We ran r2SCAN+rVV10 with HSE06 band edges on R-3m Ca2PI(10-14) on Fd-3m Si(100) and found that its valence offset (film less substrate) is -0.723 eV and its conduction offset (film less substrate) is 0.486 eV. When Ba3Ga4O9 (P-1) is calculated with r²SCAN, the density is 5.17 g/cm³, the energy above competing phases is -19 meV/atom and the cohesive energy is 5.22 eV/atom. When Heusler Pd2TiIn is calculated with r²SCAN, the strain at the best match to ZnO(0001) that keeps its symmetry is 17.5 %, the smallest cell that fits ZnO(0001) within 2% is 145 Å², the strain at the best simple match to ZnO(0001) that keeps its symmetry is 23.8 % and the strain at the best simple match to ZnO(0001) is 21.7 %. When orthorhombic CaTiO3(010) grown on cubic GaP(100), fit 2 is calculated with r2SCAN+rVV10 with HSE06 band edges, the valence offset (film less substrate) is -2.67 eV and the conduction offset (film less substrate) is -0.956 eV.